DFT results

PBEsol gives a 2D form of YCl an average DOS within approximately ±0.4 eV of the Fermi level of 1.095 states/eV per atom.
r²SCAN gives half-Heusler AgMgSb an average DOS within approximately ±0.4 eV of the Fermi level of 0.125 states/eV per atom.
PBEsol predicts that Ge₁₁Si₄C (No. 6) has an average DOS within approximately ±0.4 eV of the Fermi level of 0.087 states/eV per atom.
SCAN predicts that ordered Sc₃Mg₀.₅Cd₀.₅C (No. 225) (remark: doubtful) has an average DOS within approximately ±0.4 eV of the Fermi level of 0.828 states/eV per atom.
revPBE predicts that Hg_Al (site 2 of 2) in D022 Al₃Ti (1 out of 27) has an average DOS within approximately ±0.4 eV of the Fermi level of 0.477 states/eV per atom.
PBE predicts that IrLaGe₃ (No. 107) has an average DOS within approximately ±0.4 eV of the Fermi level of 0.331 states/eV per atom.
PBE+D3(BJ) predicts that P substituting for Se in 1T-TiSe2 (P-3m1) (25% P) has an average DOS within approximately ±0.4 eV of the Fermi level of 0.439 states/eV per atom.
PBEsol gives Hf substituting for Zr (next to 2 C and 4 N) in Zr2CN (P4/mmm) (1 in 16) an average DOS within approximately ±0.4 eV of the Fermi level of 0.238 states/eV per atom.